PBE predicts that the (110) surface of zincblende gallium(III) nitride (film 8.0 angstroms in thickness) has an ionization energy of 5.71 eV. Experimentally, GaN (P63mc) has an ionisation energy of 7.5 eV (p-type; sum of electron affinity and band gap). revPBE gives the (110) surface of BeTe (F-43m) (9.9 Å film) an ionization energy of 5.29 eV. r2SCAN predicts that the (010) surface of NbO₅Ta (Cm, No. 8) (film 5.8 angstroms in thickness) has an ionization energy of 6.53 eV. HSE06@PBE gives the (0001) surface of hexagonal diamond (carbon) (hydrogen-terminated film, 18.7 Å thick) an ionization energy of 3.62 eV. PBEsol gives a nanosheet of Ge₂SSe an ionization energy of 4.38 eV. optB88-vdW predicts that a nanosheet of rhombohedral chromium trichloride (2-layer stack) has an ionization energy of 6.80 eV. r2SCAN+D3(BJ) gives a nanosheet of GaInSeTe (P3m1, No. 156) (2-layer stack) (remark: doubtful) an ionization energy of 5.66 eV. WC predicts that the (100) surface of HfTiO4 (I-4m2) (3.9 Å film) has an ionization energy of 7.09 eV. PBEsol gives the (10-10) surface of GaInS₃ (R32, No. 155) (film 5.5 angstroms in thickness) an ionization energy of 6.37 eV. HSE06@PBE predicts that a nanosheet of Al₅InS₂Se₄ (remark: doubtful) has an ionization energy of 6.08 eV. PBEsol predicts that the (010) surface of GeSnTe₂ (Cm, No. 8) (film 6.5 angstroms in thickness) has an ionization energy of 4.52 eV. HSE06 predicts that the (0001) surface of 4H-germanium (P6₃/mmc, No. 194) (hydrogen-terminated film, 20.0 Å thick) has an ionization energy of 4.60 eV. PBEsol gives a nanosheet of S₅SeW₃ (remark: doubtful) an ionization energy of 5.48 eV. PBEsol predicts that the (10-10) surface of Ga₂InO₆Sc (P-3m1, No. 164) (film 5.7 angstroms in thickness) has an ionization energy of 6.72 eV. r2SCAN gives the (100) surface of rutile-type silicon dioxide (film 6.4 angstroms in thickness) an ionization energy of 9.12 eV. Measurements on SiO2 (amorphous) find an ionisation energy of 9.4 eV. HSE06@PBE predicts that the (11-20) surface of SSe₂Zn₃ (P3m1, No. 156) (film 8.0 angstroms in thickness) has an ionization energy of 6.57 eV. PBEsol predicts that a nanosheet of magnesium diiodide has an ionization energy of 6.38 eV. HSE06@PBE predicts that a slab cut parallel to the (110) plane of disodium telluride (~8 Å thick) has an ionization energy of 5.09 eV. PBE gives the (010) surface of monoclinic LiO₂Y (film 15.2 angstroms in thickness) an ionization energy of 4.57 eV. revPBE+D3(BJ) predicts that the (110) surface of rocksalt rubidium hydride (film 10.5 angstroms in thickness) has an ionization energy of 2.72 eV. PBE predicts that the (100) surface of CaH₄Mg (P2₁/m, No. 11) (film 17.3 angstroms in thickness) has an ionization energy of 5.84 eV. HSEsol predicts that the (10-10) surface of wurtzite indium(III) nitride (film 6.1 angstroms in thickness) has an ionization energy of 5.82 eV. HSE06@PBE predicts that the (11-20) surface of AlInN₂ (R3m, No. 160) (film 6.6 angstroms in thickness) has an ionization energy of 6.04 eV. PBE gives a (110) film of ScAlN2 (about 8 Å thick ({100} on the underlying cubic axes), with Y for the outermost Sc) an ionization energy of 1.80 eV.